r²SCAN+rVV10 predicts that K$_{2}$PuSe$_{3}$ (C2/m) has a K 3p PDOS per atom integrated over occupied states of 6.0, a barycentre of the filled part of the K 3p band referenced to the valence band edge E$_{v}$ of -13.08 eV, a Pu 6d PDOS per atom integrated over occupied states of 2.4, a Pu 5f PDOS per atom integrated over occupied states of 5.1, a barycentre of the filled part of the Pu 5f band referenced to the valence band edge E$_{v}$ of -1.22 eV and a Se 4p PDOS per atom integrated over occupied states of 4.7.

r2SCAN gives CrS$_{2}$Sb (P2$_{1}$/m) a magnetic moment per atom of 0.0 μB/atom.

r2SCAN gives Cu$_{2}$MgSr$_{2}$ (Immm) an intraband plasma frequency of 4.28 eV, a √⟨v_F²⟩ of 5.83 ×10⁵ m/s, a λ × ρ$_{0}$ of 17.0 ×10⁻¹⁶ Ω m², a smallest intraband plasma frequency of 3.32 eV, a largest intraband plasma frequency of 4.74 eV and a product of bulk resistivity and mean free path (ρ$_{0λ}$) along the optimal axis of 14.4 ×10⁻¹⁶ Ω m².

r2SCAN predicts that AuCFeLa$_{2}$ (P4/mmm) has a shear modulus G of 39.1 GPa, a Young's modulus of elasticity of 102 GPa, a Poisson's ratio of 0.30, a crystallographic density D$_{x}$ of 8.31 g cm⁻³, an inverse volume compressibility of 86.3 GPa and a universal elastic anisotropy (A$_{U}$) of 1.3.

r²SCAN+rVV10 gives BaIn2Sb2 (R-3m) a Ba 5d partial density of states at the Fermi level per eV per Ba atom of 0.001, an In 5s partial density of states at the Fermi level per eV per In atom of 0.002, an In 5p partial density of states at the Fermi level per eV per In atom of 0.001, a Sb 5s partial density of states at the Fermi level per eV per Sb atom of 0.001 and a Sb 5p partial density of states at the Fermi level per eV per Sb atom of 0.005.

r2SCAN gives AgGa$_{3}$La (I$\bar{4}$m2) (remark: metallic, and in good metals electrons carry most of the heat) a Pugh's ratio B/G of 1.80, a longitudinal sound velocity v$_{L}$ of 4.38 km s⁻¹, a transverse speed of sound of 2.47 km s⁻¹, a mean sound velocity v$_{m}$ of 2.75 km s⁻¹, a Debye temperature θ$_{D}$ of 300 K and a minimum lattice thermal conductivity of 0.69 W/m-K.

r2SCAN predicts that CuInSeS (Cc) has an average Bader charge of Cu of 0.48 e, an average Bader charge of In of 1.20 e, an average Bader charge of Se of -0.77 e and an average Bader charge of S of -0.91 e.

r2SCAN gives AgAuTe (F$\bar{4}$3m) a DOS at E$_{F}$ of 0.048 per eV per atom.

r2SCAN gives AlAu$_{3}$Y$_{4}$ (Pmm2) an Im ε$_{inter}$ at ħω = 3 eV of 5.0 and an Im ε$_{inter}$ at ħω = 5 eV of 7.3.

r2SCAN gives MnRuTaZr (P4mm) a formation energy of -0.3 eV atom⁻¹.

r²SCAN+U predicts that CrF$_{5}$Mn (C2/c) has a Curie–Weiss temperature of 17 K. In experiments on CrF5Mn (phase not stated), the Curie-Weiss temperature is -16 K (magnetic susceptibility).

r2SCAN gives C$_{4}$NiTi$_{6}$ (Cmcm) an average Bader charge of Ti of 1.59 e, an average Bader charge of Ni of -1.77 e and an average Bader charge of C of -1.94 e.

r2SCAN gives AgC$_{2}$GaNb$_{4}$ (P$\bar{6}$m2) a first-neighbor distance r(Nb–C) of 2.16 Å, a first-neighbor distance r(Nb–Ga) of 2.83 Å and a first-neighbor distance r(Nb–Ag) of 2.98 Å.

r2SCAN gives AcIO$_{4}$ (P2$_{1}$/c) a theoretical smallest same-k valence-to-conduction gap with SOC of 3.33 eV.

r2SCAN predicts that PdZr$_{3}$ (Cmcm) has a shear modulus G of 31.1 GPa, a Young's modulus of elasticity of 85.2 GPa, a Poisson's ratio of 0.37, a crystallographic density D$_{x}$ of 7.45 g cm⁻³, an inverse volume compressibility of 106 GPa and a universal elastic anisotropy (A$_{U}$) of 0.49.

r²SCAN+rVV10 predicts that Br$_{8}$PuSn$_{2}$Tl (P2/m) has a Pu-site μ$_{spin}$ magnitude (incl. SOC) of 4.65 μ_B and a net spin moment with SOC of 4.86 μB per formula unit.

r2SCAN gives CaMg$_{2}$O$_{8}$P$_{2}$ (P$\bar{3}$) a theoretical band gap of 5.7 eV.

r2SCAN predicts that SrTiGeO5 (P21/c) has an elastic stiffness C46 of 25.6 GPa.

r²SCAN+U predicts that hexagonal F$_{3}$NiTl (P6$_{3}$/mmc) has an elastic stiffness C11 of 112 GPa, an elastic stiffness C12 of 52.6 GPa, an elastic stiffness C13 of 54.7 GPa, an elastic stiffness C33 of 125 GPa and an elastic stiffness C44 of 32.1 GPa.

r²SCAN+rVV10 gives C8H40N4O16P4 (P21/c) a first-neighbor distance r(H–O) of 1.01 Å, a first-neighbor distance r(H–N) of 1.03 Å, a first-neighbor distance r(C–H) of 1.09 Å and a first-neighbor distance r(P–O) of 1.51 Å.

r2SCAN predicts that CaSn$_{9}$Sr$_{2}$ (P4/mmm) has an intraband plasma frequency of 4.52 eV, a √⟨v_F²⟩ of 9.26 ×10⁵ m/s, a λ × ρ$_{0}$ of 24.0 ×10⁻¹⁶ Ω m², a smallest intraband plasma frequency of 4.50 eV, a largest intraband plasma frequency of 4.53 eV and a product of bulk resistivity and mean free path (ρ$_{0λ}$) along the optimal axis of 23.9 ×10⁻¹⁶ Ω m².

r2SCAN predicts that BaIn$_{2}$Mg$_{2}$ (P4/mmm) has an EFG tensor eigenvalue V$_{zz}$ for Ba of 1.68 ×10²¹ V/m², an asymmetry parameter of the electric field gradient at Ba of 0.00, a magnitude of the Ba quadrupole coupling constant of 9.57 MHz, a highest zero-field quadrupole resonance frequency of the Ba nuclei of 4.79 MHz, an EFG tensor eigenvalue V$_{zz}$ for Mg of 1.66 ×10²¹ V/m² and an asymmetry parameter of the electric field gradient at Mg of 0.30.

r2SCAN gives AuGeMn$_{4}$N$_{2}$ (P$\bar{6}$m2) a Mn 3d partial density of states at the Fermi level per eV per Mn atom of 0.35, an Au 5d partial density of states at the Fermi level per eV per Au atom of 0.081, a Ge 4s partial density of states at the Fermi level per eV per Ge atom of 0.028, a Ge 4p partial density of states at the Fermi level per eV per Ge atom of 0.17 and a N 2p partial density of states at the Fermi level per eV per N atom of 0.20.

r²SCAN+U shifted to the HSE06 gap gives Rb2MnZr3O8 (R3m) a RI at 589 nm (polarization ⊥ c) of 1.89 and a refractive index along the c axis at 589 nm of 1.74.

r2SCAN gives AlAuCa (P$\bar{6}$2m) an unscreened Drude plasma frequency ħω_p of 4.72 eV, a smallest eigenvalue of the unscreened plasma frequency tensor of 4.65 eV, an energy of the lowest-lying plasmon of 12.59 eV, a −Re(ε)/Im(ε) at a wavelength of 633 nm of 0.31, an absorptance averaged over the solar spectrum in the opaque limit of 36 % and a visible transmittance T$_{vis}$ at a film thickness of 10 nm of 30 %.

HSE06 gives ordered Zr$_{0.75}$Ti$_{0.25}$O$_{2}$ (I$\bar{4}$2m) a theoretical minimum direct band gap of 5.20 eV and a theoretical SOC-corrected band gap of 5.12 eV.

r²SCAN+rVV10 predicts that Bi$_{3}$HfZr$_{2}$ (Cmcm) has a DOS at E$_{F}$ of 0.54 per eV per atom.

r2SCAN predicts that Ca2Pd3Ga4Ge (P-4m2) has a Pd 4d PDOS per atom integrated over occupied states of 9.3, a band center ε_4d − E$_{F}$ of occupied Pd states of -3.48 eV, a Ga 4s PDOS per atom integrated over occupied states of 1.2, a band center ε_4s − E$_{F}$ of occupied Ga states of -6.49 eV, a Ga 4p PDOS per atom integrated over occupied states of 2.3 and a band center ε_4p − E$_{F}$ of occupied Ga states of -3.08 eV.

r²SCAN+rVV10 predicts that BaBiSr (P4/nmm) has a cell volume per atom of 42 A^3/atom.

r²SCAN shifted to the HSE06 gap with spin–orbit coupling gives monazite-type BiO$_{4}$P (P2$_{1}$/c) a long-wavelength index of refraction of 2.05, an optical dielectric constant of 4.19, a refractive index n (λ = 589 nm) of 2.10, a long-wavelength Δn of 0.044, a birefringence (λ = 589 nm) of 0.046 and an Abbe coefficient of 28.

r2SCAN gives CsF$_{6}$HfNa (P$\bar{3}$1c) a pressure derivative of the band gap of 84.9 meV/GPa, a theoretical hydrostatic deformation potential of the gap (dE_g/dlnV) of -1.68 eV, a theoretical volume deformation potential of the minimum direct band gap of -1.68 eV and an inverse volume compressibility of 19.8 GPa.

r2SCAN gives P$_{2}$PuTh (R$\bar{3}$m) a Th 6d PDOS per atom integrated over occupied states of 2.6, a Th 5f PDOS per atom integrated over occupied states of 0.5, a band center ε_5f − E$_{F}$ of occupied Th states of -2.21 eV, a Pu 6d PDOS per atom integrated over occupied states of 2.3, a Pu 5f PDOS per atom integrated over occupied states of 5.3 and a band center ε_5f − E$_{F}$ of occupied Pu states of -1.11 eV.